Simulation summary

* Nb₂Se₅ (Pmmn): mBEEF me* 0.52 m_e
* Ni₄Pt₃Mn (P4/mmm), biaxial ε∥ = -0.5%, (001) plane: r2SCAN meta-GGA (remark: not the ground state) N(E) within ~0.2 eV of EF 0.792 states/eV per atom, spin polarisation in the vicinity of the Fermi level -56.05 %, largest local magnetic moment (spin contribution) 3.784 μB, orbital magnetic moment of the most magnetic element 0.010 μB, E_strained − E_unstrained 0.432 meV atom⁻¹, average in-plane stress (tensile positive) -0.990 GPa
* Cd₃MgSTe₃ (R3m): PET-OMat-S (machine-learned potential) G_Hill 13.49 GPa, Young's modulus (Voigt–Reuss–Hill average) 36.11 GPa, single-crystal elastic constant C11 58.33 GPa, single-crystal elastic constant C12 27.84 GPa, single-crystal elastic constant C13 24.14 GPa, single-crystal elastic constant C33 66.31 GPa
* NiCu₃Nb₂ (P6₃/mmc): DFT (PBEsol) D_calc 9.184 g/cm^3, mean nearest-neighbour (NN) spacing 2.503 Å, lattice constant a 4.774 Å, lattice parameter c 7.973 Å, mean bond length between the Ni site and its 6 nearest neighbours 2.430 Å
* TaP (Fm-3m): r2SCAN meta-GGA heat of formation -0.5 eV per atom
* HgInPSe (R3m): r2SCAN+D3(BJ) (remark: doubtful: it includes the strain energy of another functional's geometry) heat of formation -0.3 eV per atom
* caesium nickel fluoride (Pm-3m): DFT (PBEsol) heat of formation -2.1 eV per atom
* CdNiC₆N₆ (Fm-3m): HSE06 hybrid DFT theoretical minimum vertical band gap 5.324 eV